| formula | space group | system | functional | calculated E_gap [eV] | observed |
|---|---|---|---|---|---|
| Ba-Ag-Ga compound BaAgGa3 | I-4m2, #119 | on the lattice of BaMgGa3 | HSE | 0.00 | - |
| tungsten ruthenium silicide WRu3Si4 | R3, #146 | on the lattice of WRu3Ge4 | GGA-PBEsol | 0.00 | - |
| cubic TiAl3 | - | -0.5% biaxial strain in the (001) plane | HSE03 | 0.00 | unstrained TiAl3 (phase not stated): band gap = 0 eV (metallic, no gap) |
| rhombohedral KIO3 | - | - | LDA | 1.01 | KIO3 (P1): optical gap = 4.02 eV (single crystal, 298 K, optical absorption edge) |